Calculated properties

fluorinated wurtzite ZnO(10-10), with 11.9 F per nm², ligand transfer F* + SiHCl3 → Cl* + SiHFCl2, which hands Cl to a top Zn atom (originally bonded to 4 F and 1 O), 1.34 nm² cell / r²SCAN+rVV10 (remark: the ligand ends on another atom; the surface is metastable, as it has a lower form) / Cl-Zn distance in the product between the atoms that were meant to bond 4.94 Å